{"compound": "MgMn₂O₄ (magnesium manganite)", "space_group": "#70", "system": "Pt_Mn, 1 in every 8 substituted", "method": "PBEsol", "net magnetic moment of the simulation cell (spin only) [μ_B]": 3, "largest single-site spin moment (m_max) [μ_B]": 3.221}
{"compound": "MgLa2SiO6", "space_group": "I4/m", "system": "Li substituting for Mg, 1 in 4", "method": "r2SCAN", "remark": "doubtful: the moment doesn't fit the electron count, so bands are partly filled on this k-mesh", "net magnetic moment of the simulation cell (spin only) [μ_B]": 0.507, "largest single-site spin moment (m_max) [μ_B]": 0.033}
{"compound": "Na₃InCl₆", "space_group": "#146", "system": "Hg_Na (site 3 of 3), 1 in every 9 substituted", "method": "SCAN", "net magnetic moment of the simulation cell (spin only) [μ_B]": 1, "largest single-site spin moment (m_max) [μ_B]": 0.438}
{"compound": "SrRhO6I", "space_group": "P312", "system": "neutral F interstitial, 27-atom cell", "method": "r2SCAN", "net magnetic moment of the simulation cell (spin only) [μ_B]": 1, "largest single-site spin moment (m_max) [μ_B]": 0.198}
{"compound": "Cr2TiO4", "space_group": "C2/c", "system": "neutral O vacancy, 28-atom cell", "method": "PBEsol", "net magnetic moment of the simulation cell (spin only) [μ_B]": 0.000, "largest single-site spin moment (m_max) [μ_B]": 2.884}
{"compound": "Cs3MnH5", "space_group": "I4/mcm", "system": "Ba substituting for Cs (8-fold site), 1 in 12", "method": "LDA", "net magnetic moment of the simulation cell (spin only) [μ_B]": 19, "largest single-site spin moment (m_max) [μ_B]": 3.933}
{"compound": "In3GaAl4P8", "space_group": "P3m1", "system": "Si substituting for Ga, 1 in 4", "method": "r²SCAN+D3(BJ)", "remark": "doubtful: the moment doesn't fit the electron count, so bands are partly filled on this k-mesh", "net magnetic moment of the simulation cell (spin only) [μ_B]": 0.778, "largest single-site spin moment (m_max) [μ_B]": 0.087}
{"compound": "ordered Ga₀.₅Al₀.₅P₀.₇₅Sb₀.₂₅", "space_group": "#38", "system": "neutral V_P (site 2 of 2), 32-atom simulation cell", "method": "BLYP+D3(BJ)", "remark": "doubtful", "net magnetic moment of the simulation cell (spin only) [μ_B]": 0.160, "largest single-site spin moment (m_max) [μ_B]": 0.028}
{"compound": "ordered AlP₀.₂As₀.₄Sb₀.₄", "space_group": "#160", "system": "neutral Cuᵢ, 40-atom simulation cell", "method": "r²SCAN+D3(BJ)", "remark": "doubtful: the moment doesn't fit the electron count, so bands are partly filled on this k-mesh", "net magnetic moment of the simulation cell (spin only) [μ_B]": 0.556, "largest single-site spin moment (m_max) [μ_B]": 0.060}
{"compound": "cubic Laves phase YbRh₂", "system": "neutral V_Yb, 24-atom simulation cell", "method": "HSE06", "remark": "doubtful", "net magnetic moment of the simulation cell (spin only) [μ_B]": 3.988}
{"compound": "Be₃CdZn₂Te₆", "space_group": "#156", "system": "Br_Te (site 2 of 6), 1 in every 24 substituted", "method": "LDA", "remark": "doubtful: the moment doesn't fit the electron count, so bands are partly filled on this k-mesh", "net magnetic moment of the simulation cell (spin only) [μ_B]": 0.503, "largest single-site spin moment (m_max) [μ_B]": 0.031}
{"compound": "cubic perovskite strontium metasilicate", "system": "Ir_Si, 12.5% Ir doping", "method": "r2SCAN", "net magnetic moment of the simulation cell (spin only) [μ_B]": 1, "largest single-site spin moment (m_max) [μ_B]": 0.431}
{"compound": "Ni₅Sn", "space_group": "#155", "system": "Zn_Ni (next to 9 Ni and 3 Sn), 1 in every 20 substituted", "method": "LDA", "remark": "doubtful: the run may have ended in a false, metastable or unconverged electronic or spin state", "net magnetic moment of the simulation cell (spin only) [μ_B]": 0.039, "largest single-site spin moment (m_max) [μ_B]": 0.004}
{"compound": "La2BiSbTe2", "space_group": "P-4m2", "system": "W substituting for Bi, 1 in 4", "method": "HSE12", "remark": "doubtful", "net magnetic moment of the simulation cell (spin only) [μ_B]": 5}
{"compound": "Sr₂NiZn₂P₃", "space_group": "#194", "system": "Ba_Sr, 1 in every 12 substituted", "method": "LDA", "remark": "doubtful", "net magnetic moment of the simulation cell (spin only) [μ_B]": 0.005}
{"compound": "MgAg₂TiS₄", "space_group": "#82", "system": "As_S, 1 in every 16 substituted", "method": "LDA", "net magnetic moment of the simulation cell (spin only) [μ_B]": 0.931, "largest single-site spin moment (m_max) [μ_B]": 0.189}
{"compound": "HgIn₄P₄S", "space_group": "#160", "system": "As_S, 1 in every 4 substituted", "method": "BEEF-vdW", "remark": "doubtful: the moment doesn't fit the electron count, so bands are partly filled on this k-mesh", "net magnetic moment of the simulation cell (spin only) [μ_B]": 0.550, "largest single-site spin moment (m_max) [μ_B]": 0.106}
{"compound": "CsMgH₃", "space_group": "#166", "system": "O_H (site 1 of 2), 11.1% O doping", "method": "r2SCAN", "net magnetic moment of the simulation cell (spin only) [μ_B]": 1, "largest single-site spin moment (m_max) [μ_B]": 0.288}
{"compound": "Y2MnSe4", "space_group": "I41/amd", "system": "S substituting for Se, 1 in 16", "method": "AM05", "net magnetic moment of the simulation cell (spin only) [μ_B]": 20, "largest single-site spin moment (m_max) [μ_B]": 4.456}
{"compound": "TiGe₃O₈", "space_group": "#10", "system": "neutral V_Ge (site 1 of 2), 48-atom simulation cell", "method": "HSE06", "remark": "doubtful", "net magnetic moment of the simulation cell (spin only) [μ_B]": 4}
{"compound": "MgBi2O6", "space_group": "P42/mnm", "system": "Zn substituting for Bi, 1 in 8", "method": "r2SCAN", "net magnetic moment of the simulation cell (spin only) [μ_B]": 2.999, "largest single-site spin moment (m_max) [μ_B]": 0.426}
{"compound": "Mg3MnN3", "space_group": "Cmcm", "system": "C substituting for N (6-fold site), 1 in 12", "method": "r²SCAN+rVV10", "net magnetic moment of the simulation cell (spin only) [μ_B]": 1, "largest single-site spin moment (m_max) [μ_B]": 1.708}
{"compound": "ordered In₀.₂₅Ga₀.₆₂₅Al₀.₁₂₅P", "space_group": "#156", "system": "neutral V_Ga (site 4 of 5), 48-atom simulation cell", "method": "r²SCAN+D3(BJ)-ATM", "remark": "doubtful", "net magnetic moment of the simulation cell (spin only) [μ_B]": 1}
{"compound": "BaLa₂MnS₅", "space_group": "#140", "system": "Lu_La, 1 in every 8 substituted", "method": "r2SCAN", "remark": "not the ground state", "net magnetic moment of the simulation cell (spin only) [μ_B]": 20, "largest single-site spin moment (m_max) [μ_B]": 4.130}